ZnAlAsSe (R3m), -1.5% biaxial strain in the (0001) plane, other dimensions held by GW (G0W0@r²SCAN) → calculated E$_g$^dir 2.798 eV